First-principles data

Compound  Method  Work of separation (WoS) [J/m2]  Shortest film–substrate distance [Å]  Interface dipole potential step ΔV [eV]
zinc-blende BeTe(110) covered by tetragonal AlInP$_2$(112) [zincblende (110)]  r²SCAN+rVV10  1.58  2.14  -0.00171
P-4m2 HgCdTe2(001) [zincblende (100)] on R-3m AgScO2(01-12)  r²SCAN+rVV10  0.500  2.47  0.242